According to DFT-HSE06, H in an interstitial position paired with an Al monovacancy in wurtzite aluminium nitride (P63mc, #186) (charge +1, spin 3/2, about Cs symmetry, nucleus: Al with 4 N at 1.87 to 1.88 Å, 1.88 Å from the atom with the most spin, mean of 2 alike, the higher in isotropic coupling's size of 2 such) (remark: a state with opposed spins is lower; the ground state is unsure; the isotropic part lacks core polarization) has an aluminum-27 A-tensor principal value closest to zero of -8.77 MHz, an intermediate-magnitude principal value of the ²⁷Al hyperfine tensor of -9.82 MHz and a ²⁷Al principal hyperfine constant Aii (largest in magnitude) of -9.91 MHz.
At the DFT-HSE06 level, an O monovacancy paired with an O monovacancy in corundum (aluminum(III) oxide) (charge +1, spin 1/2, about Ci symmetry, nucleus: Al with 4 O at 1.85 to 1.97 Å, 3.27 Å from the atom with the most spin, mean of 2 alike) (remark: the isotropic part lacks core polarization) shows an aluminum-27 A-tensor principal value closest to zero of -72.8 MHz, an intermediate-magnitude principal value of the ²⁷Al hyperfine tensor of -98.0 MHz and a ²⁷Al principal hyperfine constant Aii (largest in magnitude) of -112 MHz.